Simulation summary

r2SCAN+rVV10 gives OH/H$_{2}$O-terminated GaN(0001) (3:1, one ligand on every top Ga) after HCl adsorption at 3.8 nm⁻² (cell area 1.05 nm²) (remark: a rebuilt layer, which a real surface needn't reach; from a provisional projection; the polar slab has an unscreened field; the starting surface has a lower form) an ICOHP(Cl-Ga), mean for added Cl bonded to 1 Ga of -6.71 eV and a mean ICOBI per Cl–Ga bond, added Cl with 1 Ga neighbors of 0.84.